DFT results

Formula & System & Method & Remark & Result \\
\hline
Al_In with added H near the a-HfO2/a-In3GaZn2O8 interface & 6.9 Å deep in a-In3GaZn2O8, measured from interface 1 & hybrid DFT (HSE06) & one site in one model & total spin magnetisation in charge state +1 0.00 μ_B \\
Si dangling bond (backed by three O) with added S near the interface of SiO2 on Si(001) & 3.1 Å deep in a-SiO2, measured from interface 1 & hybrid DFT (HSE06) & one site in one model & total spin magnetisation in charge state 0 1 μ_B; closest-neighbor bond length of the S atom, to Si, charge state 0 2.12 angstrom; partial charge of the sulfur atom from intrinsic atomic orbitals, charge state 0 -0.18 e; Hirshfeld spin moment of the S atom carrying the most spin, charge state 0 0.87 μ_B \\